According to hybrid DFT (HSE06), NbMoB4 (P6/mmm) (1 + 1 superlattice) (remark: doubtful: it includes the strain energy of another functional's geometry) has a formation energy of -0.54 eV per atom.